Calculated properties

Task: estimate the PBEsol result for rhombohedral ordered Ga0.625Al0.375As (space group No. 160) (-1% uniaxial strain along [11-20]).
Answer: hole effective mass (harmonic mean over directions) 0.131 m_0, strain-induced change in total energy 0.843 meV per atom and tension-positive uniaxial stress -1.126 GPa